DFT results

r2SCAN gives an ordered alloy with Mg on 1 of 8 In sites in InP (F-43m) (neutral In7MgP8 cell of symmetry F-43m, in shear on (111) along [11-2], other stresses relaxed) a shortest interatomic distance d(In–P) at the highest stress for pairs that were neighbours before straining of 2.49 Å, a maximum In–P bond length at peak stress (bonds as defined in the unstrained crystal) of 2.67 Å, a shortest interatomic distance d(Mg–P) at the highest stress for pairs that were neighbours before straining of 2.52 Å and a maximum Mg–P bond length at peak stress (bonds as defined in the unstrained crystal) of 2.60 Å.